{"compound": "CsHfF5", "space_group": "P4/m", "method": "r2SCAN", "density [g/cm³]": 4.45, "energy above competing phases [meV/atom]": 66, "cohesive energy [eV/atom]": 5.44}